Simulation summary

LDA (VWN) run on B2 IrAl in Pm-3m finished: electronic density of states near the Fermi level (within about 0.2 eV) = 0.259 states/eV per atom
GGA-PBE run on Pd-Ni compound PdNi7 in Pmmm, #47, (001) in-plane biaxial strain of -0.75% finished: longest Ni bond length in the first coordination shell = 2.894 Å, (001) out-of-plane strain = 0.703 %
GGA-PBE run on Ni3Mn3SbP2 in P-6, #174 finished: a = 6.124 Å, unit cell dimension c = 3.530 Å, density ρ = 7.598 g/cm³, nearest-neighbor distance averaged over all atoms = 2.352 Å, minimum first-shell distance around Sb = 2.433 Å, longest Sb bond length in the first coordination shell = 2.747 Å
revPBE run on Ta-Al compound TaAl in P4/mmm, #123, uniaxially strained by +2% along [001] finished: average volume per atom = 17.1 Å3/atom
PBE+D3(BJ) run on L10 AgAu in P4/mmm, #123 finished: lowest optical-branch frequency at the BZ center (negative for an imaginary mode) = 101.9 cm-1
GGA-PBEsol run on RuCo2NiSi8 (ruthenium cobalt nickel silicide) in C2/m, #12, P = 6 GPa finished: average volume per atom = 12.8 Å3/atom
PET-MAD-S 1.6 (machine-learned potential) run on LiInO2 in I41/amd, -3.6% biaxial strain in the (001) plane finished: lowest optical-branch frequency at the BZ center (negative for an imaginary mode) = 142.6 cm-1
PET-MAD-S 1.6 (machine-learned potential) run on MoSiC2 in P3m1, #156, P3m1 chemical order, 12% hetero-pairs finished: energy difference ΔE with respect to the P3m1 arrangement having 25% dissimilar-atom pairs = -23.10 meV/atom